Cd3MgS2Te2 in R3m by r²SCAN+rVV10 -> formation energy -0.8 eV/atom
Ba$_{2}$Ti$_{2}$SnO$_{8}$ in C2/m, #12 by r2SCAN -> formation energy -3.0 eV/atom